With revTPSS, we obtain for a neutral vacancy on the antimony sublattice in trigonal ordered Cs₀.₅K₀.₅CdSb in P3̄m1, trigonal (24-atom supercell) a calculated energy gap between occupied and unoccupied states of 0.000 eV.

With DFT (PBEsol), we obtain for C substituting for O (4-fold site) in bridgmanite (MgSiO3) in Pnma (1 in 24) a calculated energy gap between occupied and unoccupied states of 1.143 eV.

With DD-r²SCANH, we obtain for a neutral vacancy on the phosphorus sublattice in orthorhombic RbPS₃ in Immm, orthorhombic (40-atom supercell) a calculated energy gap between occupied and unoccupied states of 2.469 eV, a total magnetic moment per cell of 1 μ_B and a maximum site-projected spin moment of 0.292 μ_B.

Calculations on a neutral vacancy on the manganese sublattice in orthorhombic MnMg₃N₃ in Cmcm, orthorhombic (28-atom supercell) with DFT-LDA yield a calculated energy gap between occupied and unoccupied states of 0.000 eV.

Calculations on gold incorporated on the selenium sublattice in beta-indium monoselenide (1 of 16 replaced) with HSE06+D3(BJ) yield a calculated energy gap between occupied and unoccupied states of 0.000 eV.

With TM, we obtain for a neutral native hafnium interstitial in monoclinic HfPbTl₂Se₄ in C2/c, monoclinic (32-atom supercell) a calculated energy gap between occupied and unoccupied states of 0.000 eV.

With HSE06 hybrid DFT, we obtain for cerium incorporated on the lanthanum sublattice in double perovskite TiLa₂MgO₆ (1 of 8 replaced) a calculated energy gap between occupied and unoccupied states of 2.596 eV, a total magnetic moment per cell of 1 μ_B and a maximum site-projected spin moment of 0.966 μ_B.

With DFT-LDA, we obtain for palladium incorporated on the lithium sublattice in ilmenite lithium niobate (1 of 8 replaced) a calculated energy gap between occupied and unoccupied states of 0.000 eV.

Calculations on a neutral vacancy on the germanium sublattice in trigonal GaLaGe in P3m1, trigonal (24-atom supercell) with HSE06 hybrid DFT yield a calculated energy gap between occupied and unoccupied states of 0.000 eV.

Calculations on neutral antisite indium on the arsenic sublattice in tetragonal In₃PAsSb in P4̄m2, tetragonal (24-atom supercell) with DFT (PBEsol) yield a calculated energy gap between occupied and unoccupied states of 0.000 eV.

Calculations on phosphorus incorporated on the sulfur sublattice (site 3 of 3) in orthorhombic HgBa₂S₃ in Pnma, orthorhombic (4.17% P doping) with HSE06 hybrid DFT yield a calculated energy gap between occupied and unoccupied states of 1.199 eV, a total magnetic moment per cell of 1 μ_B and a maximum site-projected spin moment of 0.320 μ_B.

Calculations on Au substituting for Zn in LiNbO3-type ZnGeO3 in R3c (1 in 8) with rVV10+U yield a calculated energy gap between occupied and unoccupied states of 0.381 eV.

Calculations on indium incorporated on the tin sublattice in tetragonal ordered Sn₀.₁₂₅Ge₀.₆₂₅Si₀.₂₅ in I4̄, tetragonal (12.5% In doping) with HSE06 hybrid DFT yield a calculated energy gap between occupied and unoccupied states of 0.000 eV.

Calculations on germanium incorporated on the gallium sublattice (next to 1 As and 3 Sb) in trigonal ordered In₀.₂₅Ga₀.₇₅As₀.₇₅Sb₀.₂₅ in P3m1, trigonal (1 of 12 replaced) with DFT-LDA yield a calculated energy gap between occupied and unoccupied states of 0.000 eV.

Calculations on a neutral vacancy on the gallium sublattice in orthorhombic TaGa₂SbO₈ in Cmmm, orthorhombic (24-atom supercell) with GW (G0W0@r²SCAN) yield a calculated energy gap between occupied and unoccupied states of 1.396 eV.

Calculations on tellurium incorporated on the selenium sublattice (site 1 of 3) in monoclinic ordered Cd₀.₅Hg₀.₅S₀.₂₅Se₀.₇₅ in Pm, monoclinic (1 of 12 replaced) with DFT (PBEsol) yield a calculated energy gap between occupied and unoccupied states of 0.016 eV.

Calculations on neutral antisite sulfur on the molybdenum sublattice (next to 2 S, 2 Se and 2 Te) in triclinic ordered MoS₀.₂₅Se₀.₇₅Te in P1, triclinic (24-atom supercell) with DFT-LDA yield a calculated energy gap between occupied and unoccupied states of 0.000 eV.

Calculations on gold incorporated on the mercury sublattice (site 1 of 2) in tetragonal ordered HgGe₀.₅Si₀.₅As₂ in I4̄, tetragonal (1 of 8 replaced) with HSE06 hybrid DFT yield a calculated energy gap between occupied and unoccupied states of 0.000 eV.

With WC, we obtain for a neutral vacancy on the zinc sublattice in cubic BiGaZn in F4̄3m, cubic (24-atom supercell) a calculated energy gap between occupied and unoccupied states of 0.000 eV.

With r2SCAN meta-GGA, we obtain for Sn substituting for As (site 5 of 7) in In7GaPAs7 in P1 (1 in 14) a calculated energy gap between occupied and unoccupied states of 0.000 eV.

With DFT (PBEsol), we obtain for a neutral vacancy on the gallium sublattice (site 6 of 7) in monoclinic Ga₇P₂As₂Sb₃ in Cm, monoclinic (42-atom supercell) (remark: doubtful: the moment doesn't fit the electron count, so bands are partly filled on this k-mesh) a calculated energy gap between occupied and unoccupied states of 0.000 eV.

With r²SCAN+rVV10, we obtain for bromine incorporated on the tellurium sublattice (site 2 of 2) in trigonal ordered W₀.₅Mo₀.₅STe in P3̄m1, trigonal (25% Br doping) a calculated energy gap between occupied and unoccupied states of 0.000 eV.

Calculations on bismuth incorporated on the zinc sublattice in monoclinic ZnBa₂O₃ in C2/c, monoclinic (1 of 4 replaced) with PBE0-1/3 yield a calculated energy gap between occupied and unoccupied states of 2.479 eV, a total magnetic moment per cell of 1 μ_B and a maximum site-projected spin moment of 0.113 μ_B.

Calculations on scandium incorporated on the zirconium sublattice in orthorhombic zirconium pentatelluride in Cmcm, orthorhombic (1 of 6 replaced) with HSE06+D3(BJ) yield a calculated energy gap between occupied and unoccupied states of 0.000 eV.